First-principles data

r²SCAN run on Ca3NbN3 (Cmcm, orthorhombic), temp. 600 K finished: a-axis lattice thermal conductivity = 2.7 W/(m·K), κph ∥ b = 3.2 W/(m·K), κ_lat (c axis) = 3.6 W/(m·K)
r²SCAN run on Li2SrTa2O7 (Cmcm, orthorhombic), temp. 300 K finished: a-axis lattice thermal conductivity = 2.0 W/(m·K), κph ∥ b = 5.5 W/(m·K), κ_lat (c axis) = 5.4 W/(m·K)
r²SCAN run on silver perrhenate (AgReO4) (I41/a, tetragonal), temp. 300 K finished: lattice thermal conductivity (kL) = 0.86 W/(m·K), lattice thermal conductivity κ_pure of isotopically pure material = 0.87 W/(m·K), lattice contribution to the thermal conductivity with 100 nm grains = 0.82 W/(m·K), lattice thermal diffusivity = 0.38 mm²/s, CV/V = 2.29 MJ/(m³ K), heat-capacity-weighted mean anharmonic linewidth relative to frequency (%) = 6.5
r²SCAN run on InGaN2 (I-42d), at 300 K finished: lattice thermal conductivity (kL) = 63 W/(m·K), lattice thermal conductivity κ_pure of isotopically pure material = 66 W/(m·K), lattice contribution to the thermal conductivity with 100 nm grains = 22 W/(m·K), lattice thermal diffusivity = 27 mm²/s, CV/V = 2.31 MJ/(m³ K), heat-capacity-weighted mean anharmonic linewidth relative to frequency (%) = 0.26
r²SCAN run on BaCr4S7 (P21/c, monoclinic), temp. 300 K finished: a-axis lattice thermal conductivity = 1.2 W/(m·K), κph ∥ b = 1.2 W/(m·K), κ_lat (c axis) = 2.0 W/(m·K)
r²SCAN+rVV10 run on LiBaP (P63/mmc, hexagonal), temp. 300 K finished: lattice thermal conductivity (kL) = 3.5 W/(m·K), lattice thermal conductivity κ_pure of isotopically pure material = 3.5 W/(m·K), lattice contribution to the thermal conductivity with 100 nm grains = 2.1 W/(m·K), lattice thermal diffusivity = 2.3 mm²/s, CV/V = 1.49 MJ/(m³ K), heat-capacity-weighted mean anharmonic linewidth relative to frequency (%) = 2.6
r²SCAN run on cation-ordered wurtzite Zn3WN4, temp. 600 K finished: lattice thermal conductivity (kL) = 16 W/(m·K), lattice thermal conductivity κ_pure of isotopically pure material = 17 W/(m·K), lattice contribution to the thermal conductivity with 100 nm grains = 8.7 W/(m·K), lattice thermal diffusivity = 5.2 mm²/s, CV/V = 3.12 MJ/(m³ K), heat-capacity-weighted mean anharmonic linewidth relative to frequency (%) = 1.5
r²SCAN run on GaAlF6 (R-3, rhombohedral), temp. 600 K finished: a-axis lattice thermal conductivity = 5.3 W/(m·K), κph ∥ b = 5.3 W/(m·K), κ_lat (c axis) = 7.2 W/(m·K)
r²SCAN+U run on spinel cobalt ferrite, temp. 300 K finished: lattice thermal conductivity (kL) = 22 W/(m·K), lattice thermal conductivity κ_pure of isotopically pure material = 23 W/(m·K), lattice contribution to the thermal conductivity with 100 nm grains = 9.4 W/(m·K), lattice thermal diffusivity = 7.5 mm²/s, CV/V = 2.98 MJ/(m³ K), heat-capacity-weighted mean anharmonic linewidth relative to frequency (%) = 1.7 [experimental value: thermal conductivity 6.28 W/(m K) (inverse spinel, 298 K, approximate)]
r²SCAN run on Ba3Si6O9N4 (P3), at 600 K finished: a-axis lattice thermal conductivity = 2.4 W/(m·K), κph ∥ b = 2.4 W/(m·K), κ_lat (c axis) = 1.5 W/(m·K)
r²SCAN+rVV10 run on Na8HfSb4 (Fd-3m, cubic), temp. 300 K finished: lattice thermal conductivity (kL) = 0.95 W/(m·K), lattice thermal conductivity κ_pure of isotopically pure material = 0.95 W/(m·K), lattice contribution to the thermal conductivity with 100 nm grains = 0.71 W/(m·K), lattice thermal diffusivity = 0.72 mm²/s, CV/V = 1.32 MJ/(m³ K), heat-capacity-weighted mean anharmonic linewidth relative to frequency (%) = 2.9
r²SCAN+rVV10 run on Cs2Ag2TiS4 (P42/mcm, tetragonal), temp. 300 K finished: a-axis lattice thermal conductivity = 1.1 W/(m·K), κph ∥ b = 1.1 W/(m·K), κ_lat (c axis) = 0.72 W/(m·K)
r²SCAN run on GeTa2O6 (Cc, monoclinic), temp. 600 K finished: a-axis lattice thermal conductivity = 2.4 W/(m·K), κph ∥ b = 2.9 W/(m·K), κ_lat (c axis) = 3.8 W/(m·K)
r²SCAN run on scandium(III) selenide (Sc2Se3) (C2/m, monoclinic), temp. 300 K finished: lattice thermal conductivity (kL) = 4.3 W/(m·K), lattice thermal conductivity κ_pure of isotopically pure material = 4.4 W/(m·K), lattice contribution to the thermal conductivity with 100 nm grains = 2.9 W/(m·K), lattice thermal diffusivity = 2.7 mm²/s, CV/V = 1.62 MJ/(m³ K), heat-capacity-weighted mean anharmonic linewidth relative to frequency (%) = 1.4
r²SCAN+U run on FeInF6 (R-3, rhombohedral), temp. 300 K finished: a-axis lattice thermal conductivity = 4.5 W/(m·K), κph ∥ b = 4.5 W/(m·K), κ_lat (c axis) = 6.4 W/(m·K)
r²SCAN+rVV10 run on Ba2SiTe2S2 (P21/m, monoclinic), temp. 300 K finished: lattice thermal conductivity (kL) = 1.4 W/(m·K), lattice thermal conductivity κ_pure of isotopically pure material = 1.5 W/(m·K), lattice contribution to the thermal conductivity with 100 nm grains = 1.1 W/(m·K), lattice thermal diffusivity = 1.2 mm²/s, CV/V = 1.22 MJ/(m³ K), heat-capacity-weighted mean anharmonic linewidth relative to frequency (%) = 2.1
r²SCAN+rVV10 run on BaDyCuTe3 (Cmcm, orthorhombic), temp. 300 K finished: lattice thermal conductivity (kL) = 1.6 W/(m·K), lattice thermal conductivity κ_pure of isotopically pure material = 1.6 W/(m·K), lattice contribution to the thermal conductivity with 100 nm grains = 1.2 W/(m·K), lattice thermal diffusivity = 1.2 mm²/s, CV/V = 1.32 MJ/(m³ K), heat-capacity-weighted mean anharmonic linewidth relative to frequency (%) = 2.4
r²SCAN run on RbYbO2 (R-3m, rhombohedral), temp. 600 K finished: lattice thermal conductivity (kL) = 4.1 W/(m·K), lattice thermal conductivity κ_pure of isotopically pure material = 4.1 W/(m·K), lattice contribution to the thermal conductivity with 100 nm grains = 3.4 W/(m·K), lattice thermal diffusivity = 1.7 mm²/s, CV/V = 2.44 MJ/(m³ K), heat-capacity-weighted mean anharmonic linewidth relative to frequency (%) = 3.8
r²SCAN run on yttrium aluminum monoclinic (Y4Al2O9) (P21/c, monoclinic), temp. 600 K finished: lattice thermal conductivity (kL) = 1.6 W/(m·K), lattice thermal conductivity κ_pure of isotopically pure material = 1.6 W/(m·K), lattice contribution to the thermal conductivity with 100 nm grains = 1.5 W/(m·K), lattice thermal diffusivity = 0.58 mm²/s, CV/V = 2.80 MJ/(m³ K), heat-capacity-weighted mean anharmonic linewidth relative to frequency (%) = 6.5
r²SCAN+rVV10 run on InGaAlSb3 (Imm2, orthorhombic), temp. 300 K finished: a-axis lattice thermal conductivity = 16 W/(m·K), κph ∥ b = 17 W/(m·K), κ_lat (c axis) = 10 W/(m·K)
r²SCAN run on AgMnIn4S8 (R3m), at 600 K (remark: metallic, and in good metals electrons carry most of the heat; the lattice part leaves out scattering by electrons, so may be too high) finished: a-axis lattice thermal conductivity = 1.2 W/(m·K), κph ∥ b = 1.2 W/(m·K), κ_lat (c axis) = 1.1 W/(m·K)
r²SCAN run on Sr6GaRu2O12 (C2/m, monoclinic), temp. 600 K (remark: metallic, and in good metals electrons carry most of the heat; the lattice part leaves out scattering by electrons, so may be too high) finished: a-axis lattice thermal conductivity = 1.9 W/(m·K), κph ∥ b = 2.0 W/(m·K), κ_lat (c axis) = 1.9 W/(m·K)
r²SCAN run on Ag2GaBS4 (I-4, tetragonal), temp. 300 K finished: lattice thermal conductivity (kL) = 0.95 W/(m·K), lattice thermal conductivity κ_pure of isotopically pure material = 0.96 W/(m·K), lattice contribution to the thermal conductivity with 100 nm grains = 0.83 W/(m·K), lattice thermal diffusivity = 0.50 mm²/s, CV/V = 1.89 MJ/(m³ K), heat-capacity-weighted mean anharmonic linewidth relative to frequency (%) = 3.6
r²SCAN run on Eu3(BO3)2 (C2/c, monoclinic), temp. 600 K finished: lattice thermal conductivity (kL) = 1.5 W/(m·K), lattice thermal conductivity κ_pure of isotopically pure material = 1.5 W/(m·K), lattice contribution to the thermal conductivity with 100 nm grains = 1.3 W/(m·K), lattice thermal diffusivity = 0.55 mm²/s, CV/V = 2.70 MJ/(m³ K), heat-capacity-weighted mean anharmonic linewidth relative to frequency (%) = 5.1